DFT results

[r2SCAN+U] trigonal YAgNiF6 in P-31c: B/G ratio = 3.48, P-wave velocity VP = 3.84 km/s, shear wave velocity = 1.75 km/s, mean sound speed = 1.97 km/s, θD = 239 K, minimum lattice thermal conductivity = 0.68 W/(m·K)
[r2SCAN shifted to the HSE06 gap] YbSiF7 in P21: zero-frequency electronic refractive index = 1.40, ion-clamped dielectric constant = 1.95, refractive index at 589 nm = 1.40, static electronic birefringence = 0.014, optical birefringence at 589 nm = 0.015, Abbe number (νd) = 160
[r2SCAN meta-GGA] hexagonal DyZnTl in P63/mmc: Dy 5d contribution to N(EF) in states per eV per Dy atom = 0.99, Zn 3d contribution to N(EF) in states per eV per Zn atom = 0.014, Tl 6s contribution to N(EF) in states per eV per Tl atom = 0.007, Tl 6p contribution to N(EF) in states per eV per Tl atom = 0.26
[r2SCAN+U] triclinic Fe7(AsO4)6 in P-1: stiffness coefficient c11 = 223 GPa, stiffness coefficient c12 = 74.3 GPa, stiffness coefficient c13 = 66.0 GPa, stiffness coefficient c22 = 174 GPa, stiffness coefficient c23 = 67.1 GPa, stiffness coefficient c33 = 135 GPa
[r2SCAN meta-GGA] CaHf(AsO4)2 in I-4m2: mean Bader effective charge QB of Ca = 1.63 e, mean Bader effective charge QB of Hf = 2.83 e, mean Bader effective charge QB of As = 2.85 e, mean Bader effective charge QB of O = -1.27 e
[r2SCAN meta-GGA] monoclinic NbRh6Ir2 in C2/m: spectral reflectance R(λ) at 450 nm = 70 %, spectral reflectance R(λ) at 550 nm = 73 %, spectral reflectance R(λ) at 633 nm = 74 %, spectral reflectance R(λ) at 650 nm = 74 %
[r2SCAN+rVV10] monoclinic C2H6N4S2 in C2/c: average Bader volume of C = 7.1 Å3, average Bader volume of H = 3.1 Å3, average Bader volume of N = 13.9 Å3, average Bader volume of S = 31.1 Å3
[r2SCAN meta-GGA] orthorhombic Y2RhPtIn4 in Amm2: lightness in the CIE L*a*b* color space = 76, redness (a*) = 3, b* value = 0.00, CIELAB chroma C* = 3
[r2SCAN meta-GGA] alpha-Bi2Mo3O12: stiffness coefficient c44 = 25.1 GPa, stiffness coefficient c55 = 15.4 GPa, stiffness coefficient c66 = 34.3 GPa, stiffness coefficient c15 = 5.9 GPa, stiffness coefficient c25 = -4.0 GPa, stiffness coefficient c35 = -4.9 GPa
[r2SCAN+rVV10] monoclinic ordered LaI0.5Cl2.5 in Pm: mean energy of the filled chlorine 3p states measured from the valence band edge = -2.19 eV
[r2SCAN+rVV10] TiTe2 in P63mc: ε″ (interband, 3 eV) = 12, ε″ (interband, 5 eV) = 6.1
[r2SCAN meta-GGA] orthorhombic SrPdCd2 in Cmcm: Drude plasma frequency = 4.59 eV, Fermi velocity vF (rms) = 5.88 ×10⁵ m/s, ρλ = 15.7 ×10⁻¹⁶ Ω m², smallest intraband plasma frequency = 3.53 eV, largest principal value of ωp = 5.45 eV, figure of merit ρλ along the optimal transport axis = 12.2 ×10⁻¹⁶ Ω m²
[r2SCAN+rVV10] tetragonal Li2TlPSe4 in I-42m: principal component of the electric field gradient at the lithium site = 0.128 ×10²¹ V/m², EFG asymmetry parameter η at the Li site = 0.00, modulus of the lithium nuclear quadrupole coupling e²Qq/h = 0.124 MHz, highest pure quadrupole resonance frequency of lithium = 0.062 MHz, principal component of the electric field gradient at the thallium site = 1.31 ×10²¹ V/m², EFG asymmetry parameter η at the Tl site = 0.00
[r2SCAN+rVV10] orthorhombic C4H4Li2O6 in C2221: B/G ratio = 2.45, P-wave velocity VP = 5.37 km/s, shear wave velocity = 2.76 km/s, mean sound speed = 3.09 km/s, θD = 438 K, minimum lattice thermal conductivity = 1.4 W/(m·K)
[r2SCAN meta-GGA] monoclinic SrCa6Zn2 in C2/m: number of electrons in occupied 3d states per Zn atom = 10, occupied Zn 3d band center relative to the Fermi level = -7.13 eV
[r2SCAN meta-GGA] orthorhombic Tb2O2(CO3) in Cmcm: shortest C–O bond length = 1.27 angstrom, shortest Tb–O bond length = 2.29 angstrom
[r2SCAN meta-GGA] tetragonal SrMg8Zn4 in I4/mmm: average Bader volume of Sr = 21.2 Å3, average Bader volume of Mg = 10.9 Å3, average Bader volume of Zn = 38.4 Å3
[r2SCAN+rVV10] orthorhombic Cs3Cu2Cl7 in Ccce: theoretical minimum vertical gap between the valence and conduction bands = 0.92 eV
[r2SCAN meta-GGA] orthorhombic Sr3CaMg3 in Cmmm: Drude plasma frequency = 3.41 eV, Fermi velocity vF (rms) = 4.73 ×10⁵ m/s, ρλ = 21.3 ×10⁻¹⁶ Ω m², smallest intraband plasma frequency = 3.38 eV, largest principal value of ωp = 3.45 eV, figure of merit ρλ along the optimal transport axis = 20.6 ×10⁻¹⁶ Ω m²
[r2SCAN meta-GGA] hexagonal Ba5Ga5As in P-6m2: ρλ along the worst axis = 109 ×10⁻¹⁶ Ω m²
[r2SCAN meta-GGA] orthorhombic TiAg2Zn4 in Cmmm: hyperbolic bandwidth = 0.00 eV, average interband contribution to Im(ε) in the 800–2500 nm range = 39
[r2SCAN meta-GGA] monoclinic Ba2PdAu2 in C2/m: bare intraband plasma frequency ħω_p = 2.88 eV, minimum unscreened plasma energy over polarizations = 2.43 eV, lowest plasmon energy = 7.55 eV, Q_LSP (−ε′/ε″) at 633 nm = 0.01, solar absorptivity of the opaque material = 54 %, luminous transmittance T_lum for a 10 nm thin film = 44 %
[r2SCAN+rVV10] monoclinic KPuCl5 in C2/c: total magnetic moment per atom = 0.6 μ_B/atom
[r2SCAN meta-GGA] Hf6N5 in C2/m: number of electrons in occupied 5d states per Hf atom = 2.6, occupied Hf 5d band center relative to the Fermi level = -3.98 eV, number of electrons in occupied 2p states per N atom = 4.1, occupied N 2p band center relative to the Fermi level = -5.88 eV